N dangling bond (backed by two Ga and one Al) near the interface of SiO2 on the polar faces of Al0.25Ga0.75N, 0.8 Å into the Al0.25Ga0.75N from interface 2, the N face, (000-1), of Al0.25Ga0.75N against SiO2, total charge 0, reaction: N• + H2 → N-H + H by LC-ωPBE (remark: one path at one site in one model; the start is hardly a minimum; the reactants have a lower arrangement; not checked against measurements) → barrier for the forward reaction 0.05 eV, reaction energy (negative = exothermic) -0.84 eV
amorphous 2:3:1 indium-gallium-zinc oxide, O atom (bonded to 1 In, 1 Ga and 2 Zn at 1.90 to 2.22 Å), quenched structure 2, no defects by r2SCAN (remark: such values missed their lab check; a learned potential made the glass) → oxygen-17 quadrupolar coupling C_Q 1.71 MHz, quadrupolar asymmetry 0.65
amorphous Al2O3 with 7.2 OH per nm², C atom (bonded to 3 H and N; C-N 1.48 Å; one of 7 alike) of intact adsorbed Mo(NMe2)4, coverage 0.90 per nm² by PBEsol ΔSCF on r²SCAN+rVV10 geometries (remark: not checked against measurements; one small patch, and a learned potential made the glass; the surface is metastable, as it has a lower form; at best metastable, as a reacted form is lower) → core-level C 1s binding-energy shift (relative to C bonded to 3 H and N in gaseous Mo(NMe2)4) 0.05 eV
isolated Ge adatom on Co(0001) by RPBE → d_min(adatom–Co) at the saddle point of the lowest-energy hopping path 2.33 angstrom, height above the topmost atom of the clean surface at the saddle point of the lowest-barrier hop 1.91 angstrom, Bader charge at the transition state for the most favourable hop 0.13 e, magnitude of the adatom's Hirshfeld magnetic moment (spin only) at the easiest hop's transition state 0.23 Bohr magnetons
polar orthorhombic (Pca21) ZrO2 with Sn on 18.8% of the cation sites, stress-free, one quasi-random Zr26Sn6O64 cell, uniform polarization reversal with oxygen crossing the cation planes, through Pbcm by HSE06 on r²SCAN+rVV10 geometries (remark: not checked against measurements) → polarisation switching barrier 170.6 meV per formula unit
the gas-phase dissociative ionization e⁻ + CFCl2Br → CCl2Br⁺ + F + 2 e⁻ by CCSD(T)//ωB97X-D3(BJ) → thermochemical threshold E_th(0 K) 12.45 eV
gas-phase dissociative ionization e⁻ + ZnEt2(thf) → ZnEt(thf) + C2H5⁺ + 2 e⁻, thf: tetrahydrofuran by PBE0-D3(BJ)//ωB97X-D3(BJ) (remark: not checked against measurements) → thermochemical threshold E_th(0 K) 10.93 eV
copper (space group Fm-3m), under [100] uniaxial tensile stress by PBEsol (remark: past the first instability in r2SCAN) → true stress at 25% tensile strain 25.7 GPa, true stress at 27.5% tensile strain 27.1 GPa, true stress at 30% tensile strain 28.1 GPa, true stress at 32.5% tensile strain 28.8 GPa, true stress at 35% tensile strain 29.2 GPa, true stress at 37.5% tensile strain 29.4 GPa
titanium disilicide (space group Cmcm), O atoms randomly occupying interstitial sites, 6.1 for every 100 atomic sites of the perfect crystal by r²SCAN on PBEsol geometries → rough proportion of the projected density of states (PDOS) at the Fermi energy due to titanium 80 %, rough proportion of the projected density of states (PDOS) at the Fermi energy due to silicon 18 %, rough proportion of the projected density of states (PDOS) at the Fermi energy due to oxygen 2 %
α-cristobalite SiO2(101) slab bearing 4.9 single silanols (≡Si-OH) per square nanometer of surface, band of the antisymmetric C-H stretch of CH3 bonded to N (the lower in wavenumber of 2 such; 2 modes per cell) at the reacting site after the step O-H* + SiMe2(NMe2)2 → O-SiMe(NMe2)2* + CH4, slab model with a cell area of 1.6 nm² by PBEsol (remark: such values missed their lab check in r2SCAN+rVV10; the product may have lower forms) → intensity-weighted mean harmonic frequency 2921 cm-1
NbCl5 adsorbed on bare Ru(0001), coverage 0.99 per nm², intact by vdW-DF2 (remark: the same calculation in r2SCAN+rVV10 missed its lab check) → adsorption energy, defined as E(adsorbate/surface) − E(surface) − E(free adsorbate) -2.56 eV
SiCl4 adsorbed on hydroxylated wurtzite ZnO(0001), with 5.6 bridging OH per nm², coverage 0.92 per nm², reacted: split into SiCl3 (on O) and Cl (on Zn), 1 Si-Cl bond opened by r²SCAN+rVV10 (remark: not checked against measurements; the slab has an unscreened polarization field; other products may be lower) → energy change on reactive adsorption of the gas-phase molecule (negative if exothermic) -3.51 eV